DFT results

Within DFT-HSE06, Mg2ScSbO6 (R3) is found to have a theoretical least direct gap of 5.90 eV, a density of 4.73 g/cm³ and an energy above competing phases of -5 meV/atom.

Within r2SCANh, alpha-NaFeO2-type SrHfN2 is found to have a theoretical least direct gap of 1.83 eV, a density of 8.59 g/cm³ and an energy above competing phases of 14 meV/atom.

Within DFT-HSE06, TlV3O8 (P21/m) is found to have a theoretical least direct gap of 2.86 eV.

Within DFT-r2SCAN, Ag2HgSiS4 (No. 121) is found to have a theoretical least direct gap of 0.98 eV.

CaAl2As2O7 (No. 155) was studied in DFT-HSE06, where its theoretical least direct gap equals 5.66 eV.

Within r2SCANh, Be2SeS (No. 115) is found to have a theoretical least direct gap of 3.75 eV, a theoretical band gap with spin-orbit coupling of 3.42 eV, a density of 3.41 g/cm³ and an energy above competing phases of 16 meV/atom.

As measured, Al6C3N2 (R-3m) has a density of 3.076 g/cm³ (X-ray density, X-ray diffraction). Within r2SCANh, Al6C3N2 (No. 166) is found to have a theoretical least direct gap of 1.33 eV, a density of 3.06 g/cm³ and an energy above competing phases of 105 meV/atom.

Ra2Nb2O7 (No. 63) was studied in DFT-HSE06, where its theoretical least direct gap equals 3.97 eV, its theoretical band gap with spin-orbit coupling equals 3.91 eV, its density equals 7.51 g/cm³ and its energy above competing phases equals 24 meV/atom.